orthorhombic MgAl$_2$GeN$_4$ [Pmn2$_1$] | r²SCAN | theoretical density 3.89 g cm⁻³ | cohesive energy 5.17 eV atom⁻¹